First-principles data

formula	space group	theory	formation energy [eV/atom]
Al4CON2	Pmn2_1, no. 31	DFT-r2SCAN	-1.53
LaCo2Ga9	P6/mmm, no. 191	DFT-PBEsol	-0.37
Cd3BeS4	I-42m	r²SCAN+rVV10	-0.88
Tl7Pb5	Pmm2, no. 25	DFT-r2SCAN	-0.01
ThCoGe2	Cmcm, no. 63	DFT-r2SCAN	-0.64
Sc3Hf3N5	C2/m, no. 12	DFT-r2SCAN	-1.91
BiCuP2Se6	P-31c, no. 163	r²SCAN+rVV10	-0.21
Pd3Ag4	Immm, no. 71	DFT-r2SCAN	-0.07
BaZn3Al2	P6/mmm, no. 191	DFT-r2SCAN	-0.16
CaGaN	P4/nmm, no. 129	DFT-r2SCAN	-0.86
Cd3AsCl3	Pnma	r²SCAN+rVV10	-0.96
Ag2CuAsO4	P1, no. 1	DFT-HSE06	-0.70